DFT results

At the DFT (PBEsol) level, TlCrBF6 [P1] shows an optical absorption threshold at 10 per micron of 5.243 eV, a reflectance at 589 nm of 5.124 %, a refractive index at a wavelength of 589 nm of 1.583, an extinction coefficient κ (λ = 589 nm) of 0.043, a refractive index at a wavelength of 193 nm of 1.661 and an extinction coefficient κ (λ = 193 nm) of 0.742.
At the HSE12 level, AlB3N2P2 [Cm] shows an optical absorption threshold at 10 per micron of 3.797 eV, a reflectance at 589 nm of 19.38 %, a refractive index at a wavelength of 589 nm of 2.573, an extinction coefficient κ (λ = 589 nm) of 0.000, a refractive index at a wavelength of 193 nm of 2.741 and an extinction coefficient κ (λ = 193 nm) of 1.348.
At the TM level, Si2As2O [Cmc2_1] shows an optical absorption threshold at 10 per micron of 2.510 eV, a reflectance at 589 nm of 30.90 %, a refractive index at a wavelength of 589 nm of 3.493, an extinction coefficient κ (λ = 589 nm) of 0.184, a refractive index at a wavelength of 193 nm of 1.549 and an extinction coefficient κ (λ = 193 nm) of 2.252.
At the HSE03 level, Mg4SnS3Te2 [Cm] shows an optical absorption threshold at 10 per micron of 2.250 eV, a reflectance at 589 nm of 33.50 %, a refractive index at a wavelength of 589 nm of 3.744, an extinction coefficient κ (λ = 589 nm) of 0.120, a refractive index at a wavelength of 193 nm of 2.106 and an extinction coefficient κ (λ = 193 nm) of 2.196.
At the r2SCAN meta-GGA level, Ag2Al2SSe3 [C2] shows an optical absorption threshold at 10 per micron of 3.463 eV, a reflectance at 589 nm of 21.03 %, a refractive index at a wavelength of 589 nm of 2.693, an extinction coefficient κ (λ = 589 nm) of 0.054, a refractive index at a wavelength of 193 nm of 2.457 and an extinction coefficient κ (λ = 193 nm) of 1.545.
According to HSE06+D3(BJ), InGaTe3 [Cmc21] has an optical absorption threshold at 10 per micron of 1.968 eV, a reflectance at 589 nm of 36.18 %, a refractive index at a wavelength of 589 nm of 3.903, an extinction coefficient κ (λ = 589 nm) of 0.651 and a refractive index at a wavelength of 193 nm of 1.428.
At the SCAN+rVV10 level, CaAgAuSiS4 [C2] shows an optical absorption threshold at 10 per micron of 2.955 eV, a reflectance at 589 nm of 21.98 %, a refractive index at a wavelength of 589 nm of 2.765, an extinction coefficient κ (λ = 589 nm) of 0.036, a refractive index at a wavelength of 193 nm of 2.210 and an extinction coefficient κ (λ = 193 nm) of 1.673.
At the DFT-LDA level, IrP2 [P21/c] shows an optical absorption threshold at 10 per micron of 1.846 eV, a reflectance at 589 nm of 44.13 %, a refractive index at a wavelength of 589 nm of 4.827, an extinction coefficient κ (λ = 589 nm) of 0.779, a refractive index at a wavelength of 193 nm of 2.128 and an extinction coefficient κ (λ = 193 nm) of 2.668.
At the MS2 level, IrAsSe [P2_13] shows an optical absorption threshold at 10 per micron of 2.173 eV, a reflectance at 589 nm of 46.04 %, a refractive index at a wavelength of 589 nm of 5.196, an extinction coefficient κ (λ = 589 nm) of 0.357, a refractive index at a wavelength of 193 nm of 1.858 and an extinction coefficient κ (λ = 193 nm) of 2.464.
According to r2SCAN meta-GGA, a neutral Al vacancy defect in CuAlF6 [R-3] (32-atom cell) has an optical absorption threshold at 10 per micron of 1.299 eV, a reflectance at 589 nm of 20.70 %, a refractive index at a wavelength of 589 nm of 2.159, an extinction coefficient κ (λ = 589 nm) of 0.955, a refractive index at a wavelength of 193 nm of 0.902 and an extinction coefficient κ (λ = 193 nm) of 0.033.
At the HSE06 hybrid DFT level, Sn3O4 (tritin tetroxide) [Pbam] shows an optical absorption threshold at 10 per micron of 3.010 eV, a reflectance at 589 nm of 18.33 %, a refractive index at a wavelength of 589 nm of 2.495, an extinction coefficient κ (λ = 589 nm) of 0.065, a refractive index at a wavelength of 193 nm of 1.962 and an extinction coefficient κ (λ = 193 nm) of 1.442.
According to HSE06 hybrid DFT, Cs2NaLiGe2F12 [C2] has an optical absorption threshold at 10 per micron of 9.300 eV, a reflectance at 589 nm of 2.381 %, a refractive index at a wavelength of 589 nm of 1.365, an extinction coefficient κ (λ = 589 nm) of 0.000, a refractive index at a wavelength of 193 nm of 1.429 and an extinction coefficient κ (λ = 193 nm) of 0.000.
According to r2SCAN meta-GGA, Zn6Te5Se [I222] has an optical absorption threshold at 10 per micron of 2.493 eV, a reflectance at 589 nm of 34.84 %, a refractive index at a wavelength of 589 nm of 3.872, an extinction coefficient κ (λ = 589 nm) of 0.189, a refractive index at a wavelength of 193 nm of 1.402 and an extinction coefficient κ (λ = 193 nm) of 2.317.
At the r²SCAN+D3(BJ) level, In2Ga2Te3S3 [Cm] shows an optical absorption threshold at 10 per micron of 1.995 eV, a reflectance at 589 nm of 31.57 %, a refractive index at a wavelength of 589 nm of 3.463, an extinction coefficient κ (λ = 589 nm) of 0.569 and a refractive index at a wavelength of 193 nm of 1.785.
According to DD-r²SCANH, Zn3AsPO8 [P1] has an optical absorption threshold at 10 per micron of 7.498 eV, a reflectance at 589 nm of 6.165 %, a refractive index at a wavelength of 589 nm of 1.661, an extinction coefficient κ (λ = 589 nm) of 0.000, a refractive index at a wavelength of 193 nm of 1.848 and an extinction coefficient κ (λ = 193 nm) of 0.002.
At the r2SCAN meta-GGA level, MgGaVS3Se [Cm] shows an optical absorption threshold at 10 per micron of 2.918 eV, a reflectance at 589 nm of 18.04 %, a refractive index at a wavelength of 589 nm of 2.453, an extinction coefficient κ (λ = 589 nm) of 0.220, a refractive index at a wavelength of 193 nm of 2.180 and an extinction coefficient κ (λ = 193 nm) of 1.204.